DFT results

K4Tl3Cl8 (C2/m) | r2SCAN+rVV10 | K 3p PDOS per atom integrated over occupied states 6.0 | centre of gravity of the occupied K 3p states with respect to the Fermi energy -11.89 eV | Tl 6s PDOS per atom integrated over occupied states 1.8 | centre of gravity of the occupied Tl 6s states with respect to the Fermi energy -3.48 eV | Tl 6p PDOS per atom integrated over occupied states 0.9 | Cl 3p PDOS per atom integrated over occupied states 5.6
CsRaNbS4 (P21/m, No. 11) | r2SCAN+rVV10 | Cs 5p PDOS per atom integrated over occupied states 6.0 | centre of gravity of the occupied Cs 5p states with respect to the top of the valence band -7.20 eV | Nb 4d PDOS per atom integrated over occupied states 3.9 | S 3p PDOS per atom integrated over occupied states 4.8 | centre of gravity of the occupied S 3p states with respect to the top of the valence band -1.51 eV
Au6In3Al (P21/m) | r2SCAN | Au 5d PDOS per atom integrated over occupied states 9.6 | centre of gravity of the occupied Au 5d states with respect to the Fermi energy -4.91 eV | In 5s PDOS per atom integrated over occupied states 1.4 | centre of gravity of the occupied In 5s states with respect to the Fermi energy -5.40 eV | In 5p PDOS per atom integrated over occupied states 2.0 | centre of gravity of the occupied In 5p states with respect to the Fermi energy -3.77 eV
Li2SrThSe4 (P2/m) | r2SCAN+rVV10 | Th 6d PDOS per atom integrated over occupied states 2.3 | Th 5f PDOS per atom integrated over occupied states 0.6 | centre of gravity of the occupied Th 5f states with respect to the top of the valence band -1.11 eV | Se 4p PDOS per atom integrated over occupied states 4.9 | centre of gravity of the occupied Se 4p states with respect to the top of the valence band -1.57 eV
Y2Sc4Si3O2 (I4/mmm, No. 139) | r2SCAN | O 2p PDOS per atom integrated over occupied states 4.9 | centre of gravity of the occupied O 2p states with respect to the Fermi energy -6.20 eV
Ba2Pt3NbO12 (C2, No. 5) | r2SCAN | Ba 5p PDOS per atom integrated over occupied states 5.9 | centre of gravity of the occupied Ba 5p states with respect to the Fermi energy -11.78 eV | Pt 5d PDOS per atom integrated over occupied states 7.3 | centre of gravity of the occupied Pt 5d states with respect to the Fermi energy -4.48 eV | Nb 4d PDOS per atom integrated over occupied states 2.6 | centre of gravity of the occupied Nb 4d states with respect to the Fermi energy -4.04 eV
Zr3Ir4Ge2Si2 (Immm) | r2SCAN | Ge 4p PDOS per atom integrated over occupied states 3.0 | centre of gravity of the occupied Ge 4p states with respect to the Fermi energy -3.80 eV | Si 3p PDOS per atom integrated over occupied states 2.9 | centre of gravity of the occupied Si 3p states with respect to the Fermi energy -4.74 eV
AgCrIO6 (P-31c, No. 163) | r2SCAN | Ag 4d PDOS per atom integrated over occupied states 9.6 | centre of gravity of the occupied Ag 4d states with respect to the Fermi energy -2.02 eV | Cr 3d PDOS per atom integrated over occupied states 4.0 | centre of gravity of the occupied Cr 3d states with respect to the Fermi energy -2.69 eV | I 5p PDOS per atom integrated over occupied states 1.5 | centre of gravity of the occupied I 5p states with respect to the Fermi energy -7.45 eV
ZrFe2SiC (Cmcm, No. 63) | r2SCAN | Zr 4d PDOS per atom integrated over occupied states 3.0 | centre of gravity of the occupied Zr 4d states with respect to the Fermi energy -3.23 eV | Fe 3d PDOS per atom integrated over occupied states 6.8 | centre of gravity of the occupied Fe 3d states with respect to the Fermi energy -2.83 eV | Si 3p PDOS per atom integrated over occupied states 3.1 | centre of gravity of the occupied Si 3p states with respect to the Fermi energy -4.05 eV
Zr6NiAs2 (P-62m, No. 189) | r2SCAN | As 4p PDOS per atom integrated over occupied states 3.8 | centre of gravity of the occupied As 4p states with respect to the Fermi energy -3.80 eV
RbLiThO3 (Cmcm) | r2SCAN | Rb 4p PDOS per atom integrated over occupied states 5.9 | centre of gravity of the occupied Rb 4p states with respect to the top of the valence band -9.87 eV | Th 6d PDOS per atom integrated over occupied states 1.5 | centre of gravity of the occupied Th 6d states with respect to the top of the valence band -2.23 eV | Th 5f PDOS per atom integrated over occupied states 0.7 | centre of gravity of the occupied Th 5f states with respect to the top of the valence band -1.07 eV
BaMoCl6 (R-3) | r2SCAN+U+rVV10 | Ba 5p PDOS per atom integrated over occupied states 6.0 | centre of gravity of the occupied Ba 5p states with respect to the top of the valence band -11.57 eV | Mo 4d PDOS per atom integrated over occupied states 4.4 | Cl 3p PDOS per atom integrated over occupied states 5.5 | centre of gravity of the occupied Cl 3p states with respect to the top of the valence band -2.12 eV